Within r2SCAN+D4, orthorhombic Cs2SrI3Cl in No. 71 (remark: doubtful) is found to have a directional harmonic mean hole mass ⟨1/m_h*⟩⁻¹ of 1.851 m_0.